Simulation summary

Formula; Symmetry; Functional; Remark; Result
Zn2P; Fm-3m; hybrid DFT (HSE06); -; softest optical mode frequency at q = 0 (negative if unstable) 111.2 1/cm
NiTe; R-3m; r2SCAN+rVV10; without LO-TO splitting; maximum zone-center phonon frequency (no LO-TO splitting) 255 1/cm